First-principles data

r2SCAN on HSE06 geometries gives interstitial O in monoclinic HfO2 (P21/c) (charge +1, spin 1/2, about C1 symmetry, nucleus: Hf with 8 O at 2.04 to 2.77 Å, 2.77 Å from the atom with the most spin) (remark: the isotropic part lacks core polarization) an isotropic hyperfine coupling constant of ¹⁷⁷Hf of 5.36 MHz and a ¹⁷⁷Hf anisotropic hyperfine parameter b (A∥ = a + 2b) of 1.90 MHz.
r2SCAN on HSE06 geometries gives an O-site vacancy (VO) in HfO4Zr (Pc) (polar orthorhombic phase, Hf and Zr in alternate (001) planes, charge +1, spin 1/2, on the O site with 1 Hf and 2 Zr at a mean 2.11 Å, about C1 symmetry, nucleus: Hf with 6 O at 2.03 to 2.18 Å, 3.92 Å from the atom with the most spin) (remark: the isotropic part lacks core polarization) an isotropic hyperfine coupling constant of ¹⁷⁷Hf of 88.7 MHz and a ¹⁷⁷Hf anisotropic hyperfine parameter b (A∥ = a + 2b) of 7.16 MHz.